When MnCu4S5(1 0 0) surface (space group I-4, No. 82) (thickness t = 16.2 Å) is calculated with HSE06, the net magnetic moment μ is 0.1 Bohr magnetons per atom. When TbNbO4(0 1 0) surface (space group C2/c, No. 15) (thickness t = 5.5 Å) is calculated with HSE06, the net magnetic moment μ is 1.0 Bohr magnetons per atom. When IrCo3Ni2(11-20) surface (space group P3m1, No. 156) (thickness t = 6.4 Å) is calculated with r2SCAN, the net magnetic moment μ is 1.3 Bohr magnetons per atom. We ran LDA on NpCu2Ge2(1 0 0) surface (space group I4/mmm, No. 139) (thickness t = 8.0 Å) and found that its net magnetic moment μ is 0.8 Bohr magnetons per atom.